{"formula": "Al0.72Zr0.28O1.64 glass", "xc": "r2SCAN+rVV10", "remark": "a learned potential made the glass", "Cahill-Pohl lower limit to the thermal conductivity at room temperature [W/(m K)]": 1.3, "Cahill–Pohl κ_min(T → ∞) [W/(m K)]": 1.6, "longitudinal sound velocity [km s⁻¹]": 7.14, "transverse sound velocity [km s⁻¹]": 3.84}
{"formula": "C glass (ρ = 3.079 g/cm³)", "xc": "r2SCAN+rVV10", "remark": "a learned potential made the glass", "Cahill-Pohl lower limit to the thermal conductivity at room temperature [W/(m K)]": 1.8, "Cahill–Pohl κ_min(T → ∞) [W/(m K)]": 5.7, "longitudinal sound velocity [km s⁻¹]": 15.8, "transverse sound velocity [km s⁻¹]": 10.0}
{"formula": "As0.28Sb0.36Se0.36 glass", "xc": "r2SCAN+rVV10", "remark": "a learned potential made the glass; its conductivities tend to be high", "Cahill-Pohl lower limit to the thermal conductivity at room temperature [W/(m K)]": 0.29, "Cahill–Pohl κ_min(T → ∞) [W/(m K)]": 0.30, "longitudinal sound velocity [km s⁻¹]": 2.47, "transverse sound velocity [km s⁻¹]": 1.32}
{"formula": "Hf0.64Si0.3Ti0.06O2 glass", "xc": "r2SCAN+rVV10", "remark": "a learned potential made the glass", "Cahill-Pohl lower limit to the thermal conductivity at room temperature [W/(m K)]": 0.91, "Cahill–Pohl κ_min(T → ∞) [W/(m K)]": 1.0, "longitudinal sound velocity [km s⁻¹]": 4.72, "transverse sound velocity [km s⁻¹]": 2.57}